ωB97M-V//PBE0-D3(BJ) run on the gas-phase reaction ZnF2 + H2O → ZnF(OH) + HF (remark: not checked against measurements) finished: reaction enthalpy at 298 K = 25.1 kJ/mol, Gibbs energy of reaction at 298 K and 1 bar = 22 kJ/mol, Gibbs energy of reaction at 500 K and 1 bar = 20 kJ/mol, Gibbs energy of reaction at 700 K and 1 bar = 18 kJ/mol
CCSD(T)//ωB97X-D3(BJ) run on gas-phase reaction HfCpCl3 + Si(OCH3)(OSiH3)3 → Hf(CH3O)CpCl2 + SiCl(OSiH3)3, second reactant: a molecular model of a methoxy group; surface modeled: silica (remark: not checked against measurements) finished: reaction enthalpy at 298 K = 29.9 kJ/mol
ωB97M-V//PBE0-D3(BJ) run on gas-phase reaction ZrCl4 + H2O → ZrCl3(OH) + HCl (remark: not checked against measurements) finished: reaction enthalpy at 298 K = 8.6 kJ/mol, Gibbs energy of reaction at 298 K and 1 bar = 4 kJ/mol, Gibbs energy of reaction at 500 K and 1 bar = -1 kJ/mol, Gibbs energy of reaction at 700 K and 1 bar = -6 kJ/mol
PBE0-D3(BJ) run on the gas-phase reaction ZrCp2(OiPr)2 → ZrCp2(OH)(OiPr) + propene (remark: not checked against measurements) finished: reaction enthalpy at 298 K = 82.5 kJ/mol, reaction entropy at 298 K and 1 bar = 192 J/(mol K)
r²SCAN-D4//ωB97X-D3(BJ) run on gas-phase ligand exchange Ti(N(CH3)2)4 + Si2H6 → TiH(N(CH3)2)3 + CH3N(CH3)SiH2SiH3 (remark: not checked against measurements) finished: reaction enthalpy at 298 K = 63.1 kJ/mol
ωB97M(2)//PBE0-D3(BJ) run on the gas-phase reaction In(NMe2)3 + H2O → In(NMe2)2(OH) + HNMe2 (remark: not checked against measurements) finished: reaction enthalpy at 298 K = -27.9 kJ/mol
PW6B95-D3(BJ)//ωB97X-D3(BJ) run on gas-phase reaction Si(OCH3)3(CH2CH2CH3) + Si(NH2)4 → Si(NH2)3(NHSi(OCH3)2(CH2CH2CH3)) + CH3OH, second reactant: a molecular model of an amino group; surface modeled: silicon nitride (remark: not checked against measurements) finished: reaction enthalpy at 298 K = 29.7 kJ/mol
ωB97M-V//ωB97X-D3(BJ) run on gas-phase oxidative addition Ru(Me-amd)2(CO) + H2 → RuH2(Me-amd)2(CO), Me-amd: N,N'-dimethylacetamidinate (remark: this method missed its lab check on transition metals' reaction enthalpies; a species has a lower, rearranged form) finished: reaction enthalpy at 298 K = 13.0 kJ/mol, Gibbs energy of reaction at 100 °C and 1 bar = 58.8 kJ/mol, Gibbs energy of reaction at 200 °C and 1 bar = 71.2 kJ/mol, Gibbs energy of reaction at 300 °C and 1 bar = 83.7 kJ/mol, Gibbs energy of reaction at 400 °C and 1 bar = 96.1 kJ/mol
ωB97M-V//PBE0-D3(BJ) run on gas-phase reaction La(iPrCp)3 + NH3 → La(iPrCp)2(NH2) + iPrCpH (remark: not checked against measurements) finished: reaction enthalpy at 298 K = 134.7 kJ/mol, Gibbs energy of reaction at 298 K and 1 bar = 113 kJ/mol, Gibbs energy of reaction at 500 K and 1 bar = 97 kJ/mol, Gibbs energy of reaction at 700 K and 1 bar = 81 kJ/mol
PBE0-D3(BJ)//ωB97X-D3(BJ) run on insertion MoCl5(g) + SiCl2(g) → Mo(SiCl3)Cl4(g) (remark: the same calculation in ωB97M-V missed its lab check on transition metals' reaction enthalpies) finished: reaction enthalpy at 298 K = -197.3 kJ/mol
r²SCAN-D4//PBE0-D3(BJ) run on gas-phase reaction WCl6 + H2O → WCl5(OH) + HCl (remark: not checked against measurements) finished: reaction enthalpy at 298 K = -9.1 kJ/mol
r²SCAN+rVV10//PBE0-D3(BJ) run on the gas-phase reaction Ni(acac)2 → Ni(acac)(CH3) + CH3C(O)CHCO, acac: acetylacetonate (remark: not checked against measurements; a ground state's spin is unsure) finished: reaction enthalpy at 298 K = 301.9 kJ/mol
optB88-vdW//PBE0-D3(BJ) run on gas-phase reaction Co(tmeda)Cl2 → Co(CH3N(CH2)CH2CH2N(CH3)CH3)Cl + HCl, tmeda: tetramethylethylenediamine (remark: not checked against measurements; a ground state's spin is unsure) finished: reaction enthalpy at 298 K = 235.0 kJ/mol
r²SCAN-D4//PBE0-D3(BJ) run on gas-phase reaction Sc(NEtMe)3 + H2O → Sc(NEtMe)2(OH) + HNEtMe (remark: not checked against measurements) finished: reaction enthalpy at 298 K = -70.7 kJ/mol
RPBE//PBE0-D3(BJ) run on gas-phase reaction Al(dmap)I2 → Al(CH3)I2 + CH3N(CH3)CH2CHO, dmap: 1-dimethylamino-2-propoxide (remark: not checked against measurements) finished: reaction enthalpy at 298 K = 195.6 kJ/mol
PW6B95-D3(BJ)//ωB97X-D3(BJ) run on homogeneous gas reaction in which RuCl4 oxidatively adds H2 to afford RuH2Cl4 (remark: the same calculation in ωB97M-V missed its lab check on transition metals' reaction enthalpies; a ground state's spin is unsure; a structure keeps a stray imaginary mode; spin-contaminated; a species has a lower, rearranged form; the bond is only partly broken in the product) finished: reaction enthalpy at 298 K = 97.9 kJ/mol